DFT results

GFN1-xTB (tight binding) run on BiTe (space group P-3m1), -3% biaxial strain in the (0001) plane finished: strain energy = 8.997 meV atom⁻¹, ⟨σ∥⟩ (tension positive) = -1.554 GPa